Within r2SCAN, La3Ag4Al2 (space group No. 12) is found to have a bulk modulus K of 62 GPa. Within r2SCAN, ordered Ba0.75Sr0.25 (space group No. 63) is found to have a bulk modulus K of 9 GPa. Ca2Rh5AlB2 (space group No. 127) was studied in r2SCAN, where its bulk modulus K equals 165 GPa. Within r2SCAN+rVV10, rocksalt caesium chloride is found to have a bulk modulus K of 16 GPa. Experimentally, CsCl (Pm-3m) has a bulk modulus of 17.1 GPa (piston volume). BaAl4Se7 (space group No. 7) was studied in r2SCAN+rVV10, where its bulk modulus K equals 35 GPa. L12 TiCo3 was studied in r2SCAN, where its bulk modulus K equals 201 GPa. Within r2SCAN, CaAgSb (space group Pnma) is found to have a bulk modulus K of 56 GPa. Ti2RuGa2 (space group No. 127) was studied in r2SCAN, where its bulk modulus K equals 162 GPa. Within r2SCAN, Fe9Ge (space group No. 12) is found to have a bulk modulus K of 174 GPa. OsGa2 (space group No. 70) was studied in r2SCAN, where its bulk modulus K equals 202 GPa. Within r2SCAN, V2Pd5Pt5 (space group C2/m) is found to have a bulk modulus K of 215 GPa. Within r2SCAN+U, ZnTiV(PO4)3 (space group No. 9) is found to have a bulk modulus K of 146 GPa. Within r2SCAN, MgHfRh2 (space group No. 123) is found to have a bulk modulus K of 153 GPa. Bi4InS7 (space group No. 8) was studied in r2SCAN+rVV10, where its bulk modulus K equals 42 GPa. Within r2SCAN, Ag3F4 (space group No. 122) is found to have a bulk modulus K of 59 GPa. Sc6Ga2Al (space group Immm) was studied in r2SCAN, where its bulk modulus K equals 73 GPa. Within r2SCAN, PtCrSnO6 (space group No. 102) is found to have a bulk modulus K of 237 GPa. Y4Ni2C5 (space group No. 25) was studied in r2SCAN, where its bulk modulus K equals 139 GPa. Within r2SCAN, Ti2V2Mo (space group No. 12) is found to have a bulk modulus K of 129 GPa. Y5Ru3Ga2 (space group No. 199) was studied in r2SCAN, where its bulk modulus K equals 89 GPa. Within r2SCAN, Zr3Cu2Ga4 (space group C2/m) is found to have a bulk modulus K of 127 GPa. Ti6MnIn2 (space group No. 189) was studied in r2SCAN, where its bulk modulus K equals 99 GPa. Within r2SCAN, In7IrVO8 (space group No. 216) is found to have a bulk modulus K of 131 GPa. rocksalt holmium monoantimonide was studied in r2SCAN+rVV10, where its bulk modulus K equals 68 GPa.